Computed values

We ran r2SCAN with a full core hole on an O atom (neighbours Ga at 1.91 Å (which has 4 O), Zn at 1.92 Å (4 O), Ga at 1.94 Å (4 O), Zn at 2.43 Å (4 O); 2.71 Å from the defect) at an O vacancy (charge +2; the missing O was bonded to 2 In and 2 Zn; nearest metals In at 2.0 Å, Zn at 2.2 Å, Zn at 2.3 Å, Ga at 3.4 Å and Ga at 3.8 Å) in reduced-density amorphous InGaZnO4 (ρ = 5.24 g cm⁻³) (spectrum broadened by 1 eV, photon energies calibrated using the experimental ZnO peak) (remark: such values missed their lab check; a learned potential made the glass; includes a lasting rearrangement of the glass) and found that its onset of the O K-edge absorption (where the cross-section reaches 0.25 Mb) is 532.52 eV, its centroid of the O K-edge absorption (over 528 to 548 eV) is 538.94 eV, its peak energy of the O K-edge absorption (1st of 4 peaks) is 534.4 eV, its peak energy of the O K-edge absorption (2nd of 4 peaks) is 538.7 eV, its peak energy of the O K-edge absorption (3rd of 4 peaks) is 542.5 eV and its peak energy of the O K-edge absorption (4th of 4 peaks) is 545.0 eV.